Computed values

Q: What does PBE0-D3(BJ)//ωB97X-D3(BJ) give for gaseous InMe3(PMe3) (name: trimethyl(trimethylphosphine)indium) (remark: not checked against measurements)?
A: The vertical ionisation energy (VIE) is 7.95 eV and the adiabatic ionization potential is 7.02 eV.

Q: What does LC-ωPBE-D3(BJ)/SMD//B3LYP-D4 with no outer waters give for the aqueous conversion of [Zn(C2H4N4)(H2O)5]²⁺ (octahedral, singlet, ligand bound by 1 ring N, protonated at ring N) to [Zn(C2H4N4)(H2O)4]²⁺ (trigonal bipyramidal, singlet, ligand bound by 1 ring N, protonated at ring N) (balanced by liquid water; ligand, in any protonation state: 3-amino-1,2,4-triazole) (remark: not checked against measurements)?
A: The standard ΔG at 25 °C is 4.0 kJ/mol.

Task: estimate the RPBE//rev-vdW-DF2 result for the reaction 4/3 AlH3(N(CH3)3)(g) + IrCl(CO)3(g) → IrAl(s) + 1/3 AlCl3(g) + 4/3 N(CH3)3(g) + 3 CO(g) + 2 H2(g) (remark: this method missed its lab check, putting depositions too far uphill).
Answer: E$_{elec}$(products) − E$_{elec}$(reactants) -1.04 eV, Gibbs reaction energy at 200 °C, all gases at 1 bar each -3.87 eV, Gibbs reaction energy at 300 °C, all gases at 1 bar each -4.41 eV and Gibbs reaction energy at 400 °C, all gases at 1 bar each -4.95 eV

Task: estimate the PBEsol + Boltzmann transport result for Mo/Si-terminated A15 Mo3Si(100) under a thin melt-quenched TiN layer (layer of 44 atoms per nm², mean of 2 samples, 95 Å² surface cell) (remark: the same calculation in r2SCAN missed its lab check on pure metals; a learned potential made the layer; so thin a layer can crystallize, which makes the result depend on the cell).
Answer: non-specularity 1 − p of electron scattering (0 if specular) 0.762, resistivity increase due to surface scattering times film thickness, per surface, for thick films, averaged over the direction of current flow 15.11 μΩ cm nm, excess resistivity–thickness product per surface in the thick-film limit, along the less resistive of two orthogonal in-plane directions 14.73 μΩ cm nm and added resistivity times thickness per surface of a thick film, current along the more resistive of two perpendicular surface axes 15.50 μΩ cm nm

Q: What does RPBE + Boltzmann transport give for LuPdAl in P$\bar{6}$2m (remark: the same calculation in r2SCAN missed its lab check; the phonons aren't converged; the lattice has imaginary phonons at 295 K in one or more functionals)?
A: The electron mean free path λ along a at 295 K, from the ρλ product and the phonon-limited resistivity is 4.98 nm, the electron mean free path λ along c at 295 K, from the ρλ product and the phonon-limited resistivity is 4.22 nm, the current-weighted electron MFP along a at 295 K is 5.38 nm and the current-weighted electron mean free path along the c axis at 295 K is 4.97 nm.

Q: What does HSE06 on r²SCAN+rVV10 geometries give for an unsupported ($\bar{1}$01) nanosheet comprising 8 cationic layers of m-HfO$_{2}$ (P21/c) (bare) (remark: not checked against measurements; the k-mesh can miss a band edge)?
A: The ionization energy averaged over both surfaces is 7.61 eV, the electron affinity averaged over both surfaces is 2.00 eV and the calculated electronic band gap (counting any surface states) is 5.6 eV.

Q: What does PBEsol on HSE06 geometries give for an iron atom occupying a gallium lattice site in beta-gallium sesquioxide in C2/m (charge +1, spin 2, on the Ga site with 6 O at a mean 2.00 Å, about C1 symmetry, nucleus: Ga with 6 O at 1.92 to 2.15 Å, 3.11 Å from the atom with the most spin) (remark: the ground state is unsure; the isotropic part lacks core polarization)?
A: The gallium-69 contact hyperfine constant is 5.10 MHz and the axial hyperfine coupling constant b of ⁶⁹Ga (with A∥ = a + 2b) is 0.83 MHz.

Task: estimate the r²SCAN with HSE06 band edges result for a boron atom occupying a gallium lattice site in IGZO in R3m.
Answer: q$_{max}$ (stable charge states) 2 e and lowest stable charge state 0.00 e

Q: What does r²SCAN on r²SCAN+rVV10 geometries give for intact adsorbed BH3 on amorphous SiO$_{2}$ with a surface OH density of 4.1 nm⁻² (coverage 0.69 per nm²) (remark: one small patch, and a learned potential made the glass; the surface is metastable, as it has a lower form; at best metastable, as a reacted form is lower)?
A: The change in the vacuum energy level from the adsorbate-free to the adsorbate-covered surface is 0.51 eV.

Q: What does DFT (LDA) give for wurtzite AlN doped with Ca on 12.5% of cation sites and charge-compensated by vacancies on 4.17% of the N sites (stress-free, one quasi-random Al42Ca6N46 cell) (remark: not checked against measurements)?
A: The a lattice parameter is 3.160 Å and the c is 4.972 Å.

Q: What does transition-state theory on optB88-vdW//r²SCAN+rVV10 give for SiHCl3 adsorbed on buckled-dimer p(2×2) phase of the clean Si$_{0.5}$Ge$_{0.5}$ (100) face (1.22 nm² cell) (remark: not checked against measurements; one random arrangement of the alloy)?
A: The Arrhenius E$_{des}$ for intact molecular desorption at 250 °C is 0.41 eV, the 150 °C rate constant for desorption as the intact molecule, as log10(k/s⁻¹) is 11.1, the 250 °C rate constant for desorption as the intact molecule, as log10(k/s⁻¹) is 12.1, the 350 °C rate constant for desorption as the intact molecule, as log10(k/s⁻¹) is 12.7 and the 450 °C rate constant for desorption as the intact molecule, as log10(k/s⁻¹) is 13.1.

Task: estimate the harmonic transition-state theory on rev-vdW-DF2 result for dissociation of adsorbed Cu(P(CH$_{3}$)$_{3}$) into Cu* and P(CH$_{3}$)$_{3}$* on Cu(111) (remark: this method missed its lab check on barriers).
Answer: log₁₀ of the forward rate constant k$_{f}$ (s⁻¹) at 200 °C 5.1, log₁₀ of the forward rate constant k$_{f}$ (s⁻¹) at 300 °C 6.4, log₁₀ of the forward rate constant k$_{f}$ (s⁻¹) at 400 °C 7.3 and base-10 logarithm of the per-site reverse rate constant in s⁻¹ at 300 °C and unit coverages 8.1

Task: estimate the r²SCAN+rVV10 result for the reaction Si-O + HF → Si-F + H-O of one molecule with one Si-O bond in Al$_{2}$SiO$_{5}$ in non-crystalline form (at one 1.57 Å bond picked for a low transition state, with the attacked Si bonded to 4 O, and the leaving O to 1 Si and 1 Al at an angle of 121° to the bond) (remark: not checked against measurements; a learned potential made the glass; other bonds change too; the search is unsure in glasses with a metal).
Answer: initial-state energy (molecule next to the bond) referenced to the free gas and the bare glass -0.37 eV

Task: estimate the rev-vdW-DF2 result for solid Ga2(C7H17N2)2Cl2H2 (C7H17N2 has SMILES CN(C)CC(C)(C)C[NH-]) (molecular crystal, space group P21/c, 2 formula units per primitive cell).
Answer: mean r(Ga–Cl) 2.274 Å, mean r(Ga–N) 2.144 Å, intermolecular d$_{min}$(C···C) 3.38 Å, shortest Cl···H contact between neighbouring molecules 2.90 Å, intermolecular d$_{min}$(H···H) 2.33 Å and shortest Ga···C contact between neighbouring molecules 4.22 Å

Q: What does B3LYP-D4/C-PCM with no outer waters give for [Ge(OH)(H$_{2}$O)$_{3}$]+ (solvent: water) (seesaw, singlet)?
A: The bond distance between germanium and the hydroxyl oxygen is 1.835 Å, the shortest Ge–O(aqua) bond length is 2.168 Å and the longest Ge–water bond distance is 2.410 Å.

Q: What does HSE06 (partly with r²SCAN force constants) + T-matrix and Boltzmann transport give for a gold atom occupying an indium lattice site in bixbyite diindium trioxide (S6-symmetric In site, charge +2, no free-carrier scattering, 1e20 defects/cm³, 300 K, relaxation-time approximation) (remark: the same calculation in r2SCAN missed its lab check on dopants that give free carriers; the defect's scattering is probably a little low)?
A: The frequency below which phonons carry 50% of the heat is 1.5 THz and the MFP at the 50% point of the phonon thermal conductivity accumulation function is 120 nm.

Task: estimate the ωB97M-V//r²SCAN+rVV10 with a CCSD(T) cluster correction result for the reaction GeH4(g) + Cl* → H* + GeH3Cl(g) (exchange with a surface group; the two bonds swap partners) at a surface Sn atom next to Ge on Cl-terminated Ge(001)-(2×1) (2.56 nm² cell) (remark: not checked against measurements).
Answer: reactant adsorption energy (negative if bound) -0.22 eV, net reaction energy including product desorption, from separated reactants to separated products 0.15 eV, reaction energy excluding product desorption (separated reactants to adsorbed products) -0.18 eV and desorption energy of the gas-phase product 0.33 eV

Q: What does ωB97M-V//ωB97X-D3(BJ) give for the gas-phase dissociation Sb(SiMe3)2⁻ → Sb(SiMe3) + SiMe3⁻ (remark: not checked against measurements)?
A: The ΔE of dissociation at 0 K is 3.40 eV.

Q: What does r²SCAN+rVV10 give for tricarbonyl(trimethylenemethane)ruthenium adsorbed on a-Si$_{3}$N$_{4}$ slab terminated by NH$_{2}$ (4.3 nm⁻²) and NH (4.3 nm⁻²) (1.16 nm² cell) (remark: not checked against measurements; one patch of a glass that a learned potential made; the slab has a lower form)?
A: The adsorption energy of the intact molecule, negative when bound is -0.68 eV.

Task: estimate the r²SCAN + Boltzmann transport result for Si-terminated fluorite CoSi2(100) with a flat, clean surface (primitive surface cell) (remark: this method missed its lab check on pure metals; the bare face reconstructs in a wider cell).
Answer: non-specularity 1 − p of electron scattering (0 if specular) 0.060, surface-scattering contribution to the resistivity–thickness product per surface, thick-film limit 0.99 μΩ cm nm, non-specularity 1 − p of electron scattering, unrelaxed geometry (0 if specular) 0.065 and excess resistivity × film thickness per surface, thick-film limit, assuming completely diffuse surface scattering 16.38 μΩ cm nm

Q: What does ωB97M-V//ωB97X-D3(BJ) give for the gas-phase dissociation Mo(NtBu)(NMe2)⁺ → Mo(NMe2) + NtBu⁺ (rearranged) (remark: not checked against measurements; a ground state's spin is unsure)?
A: The ΔE of dissociation at 0 K is 4.31 eV.

Task: estimate the PW6B95-D3(BJ)//ωB97X-D3(BJ) result for the gas-phase reaction HfCp2Cl2 + SiH3OH → Hf(OSiH3)CpCl2 + CpH (second reactant: a molecular model of a lone silanol, in its smallest model; surface modeled: silica) (remark: not checked against measurements; part of the path wasn't followed, so the barrier may be higher).
Answer: singlet TS enthalpy relative to isolated reactants (T = 298 K) 64.5 kJ/mol

Q: What does DLPNO-CCSD(T)/CBS//B3LYP-D4 plus ωB97M-V/SMD solvation give for the reaction HF + Si(OH)$_{3}$(OGa(OH)$_{2}$(H$_{2}$O)) → Si(OH)$_{4}$ + GaF(OH)$_{2}$(H$_{2}$O) in aqueous solution (undissociated molecules at 1 mol/L in pure water, no explicit solvent) (remark: checked against only a few measurements; the continuum hydrates HF too weakly)?
A: The ΔG of reaction (25 °C) is -27.5 kJ/mol.

Task: estimate the r²SCAN-D4/SMD//B3LYP-D4 result for the aqueous cleavage of the Si-N bond of Si(OH)2-NH in the ring Si(OH)2NH(SiH2NH)2 (a cluster model of silicon nitride) by HF with H3O⁺ (3 further explicit waters, etchant at 1 mol/L, its parts already together, associative path) (remark: this method missed its lab check; the change with temperature is unreliable; ωB97M-V's Si-N barriers are far below those from measured etch rates).
Answer: common logarithm of the transition-state theory (TST) rate per bond per second with 1 molar pre-associated etchant at 80 °C 8.0

Task: estimate the DFT (r2SCAN) result for an ordered alloy with Si on 1 of 8 Al sites in aluminium nitride in P6$_{3}$mc (wurtzite structure, neutral Al7SiN8 cell of symmetry P3m1, in shear on (10-10) along [-12-10], other stresses relaxed) (remark: not checked against measurements; earlier instabilities weren't tested).
Answer: ideal shear strength τ$_{max}$ (first peak of true stress vs. strain) 19.0 GPa, γ$_{eng}$ at τ$_{peak}$ 24.5 % and change in ideal shear strength relative to the pure host -4.4 %

Task: estimate the PBEsol ΔSCF on r²SCAN+rVV10 geometries result for an N atom (in C4H12N2Sn; bonded to 2 C and Sn) of reacted Sn(NMe2)4 (split into C4H12N2Sn (on Mo) and 2 × C2H6N (on Mo)) on bare Mo(110) (coverage 0.89 per nm²) (remark: not checked against measurements; other products may be lower; the hole is probably overscreened in this small cell; a charge-transfer final state, so the main line may lie higher).
Answer: N 1s BE shift vs. N bonded to 2 C and Sn in Sn(NMe2)4(g) (WF of adsorbate-free surface added) -0.73 eV

Task: estimate the r²SCAN+rVV10 result for the reaction Ru(tmm)(CO)3 → Ru(tmm)(CO)2* + CO* (Ru(tmm)(CO)3 = tricarbonyl(trimethylenemethane)ruthenium) at a full inhibitor layer of (dimethylamino)trimethylsilane (bound by SiMe3(NMe2) → SiC5H14N* + ½ H2; 1.9 per nm²), less one molecule per cell, on clean Ru(0001) (1.57 nm² cell) (remark: not checked against measurements).
Answer: reaction energy before product desorption, relative to the separated reactants -3.65 eV

Q: What does DFT (r2SCAN) give for TiPt$_{8}$ in I4/mmm (remark: not checked against measurements)?
A: The Ti s-state weight in the summed PDOS at E$_{F}$ is 1 %, the PDOS_Ti-d(E$_{F}$)/ΣPDOS(E$_{F}$) is 3 %, the Pt s-state weight in the summed PDOS at E$_{F}$ is 4 %, the percentage Pt p character of the projected density of states at the Fermi level is 2 % and the PDOS_Pt-d(E$_{F}$)/ΣPDOS(E$_{F}$) is 91 %.

Task: estimate the r²SCAN+rVV10//rev-vdW-DF2 result for W(110) with adsorbed CH$_{3}$NH$_{2}$ (remark: the same calculation in rev-vdW-DF2 missed its lab check on binding energies).
Answer: ΔG$_{ads}$ (harmonic approximation, 200 °C, 10 Pa) -0.28 eV, ΔG$_{ads}$ (harmonic approximation, 300 °C, 10 Pa) -0.04 eV and ΔG$_{ads}$ (harmonic approximation, 400 °C, 10 Pa) 0.21 eV

Q: What does DD-r²SCAN give for a titanium atom occupying a zirconium lattice site in monoclinic zirconium(IV) oxide (in its lowest form at each charge) (remark: the supercell may bias an open shell's anisotropy; not checked against measurements)?
A: The sensitivity of the defect formation energy to biaxial tensile strain in the (001) plane, charge state -2, electron chemical potential at the VBM is -99 meV/% and the strain sensitivity of the charged-state formation energy at the VBM, q = -2, uniaxial tensile stress along [100], signed per unit tensile strain is -106 meV/%.

Task: estimate the scalar-relativistic PBE0 result for the He–Au pair (neutral atoms, isolated) (lowest electronic state found, relative to the separate atoms) (remark: not checked against measurements).
Answer: potential energy of interaction with the atoms 2.4 Å apart 0.159 eV, potential energy of interaction with the atoms 2.6 Å apart 0.085 eV and potential energy of interaction with the atoms 2.8 Å apart 0.043 eV

Q: What does ωB97M-V//ωB97X-D3(BJ) give for the dissociation of MoO$_{2}$ClI⁻ into MoO$_{2}$I and Cl⁻ in the gas phase (remark: not checked against measurements)?
A: The ΔE of dissociation at 0 K is 3.47 eV.